Computed values

indium gallium oxide (amorphous, 2 In per 1 Ga), 48 In atoms, defect-free, melt-quenched sample 6 / r2SCAN meta-GGA (remark: not checked against measurements; a learned potential made the glass) / initial-state contribution to the indium 1s binding-energy shift, averaged over the 20 atoms bonded to 5 O and referenced to the average of all indium atoms 0.02 eV / initial-state contribution to the indium 1s binding-energy shift, averaged over the 26 atoms bonded to 6 O and referenced to the average of all indium atoms -0.02 eV